First-principles data

Cl3 F3 O2 W2 (#6) by optPBE-vdW -> enthalpy of formation -2.01 eV per atom